tetragonal intermetallic TaIr (P4/mmm) by HSE12s → DOS near E_F (about ±0.2 eV) 0.619 states/eV per atom, mean Fermi velocity ⟨v_F⟩ 7.349 10⁵ m/s, Hill shear modulus 121.5 GPa, VRH-averaged elastic modulus E 322.4 GPa, elastic tensor component C11 482.4 GPa, elastic tensor component C12 213.8 GPa
cubic magnesium copper boride MgCu3B (Pm-3m), cell parameters taken from MgNi3B by DFT-r2SCAN → calculated band gap E_g 0.00 eV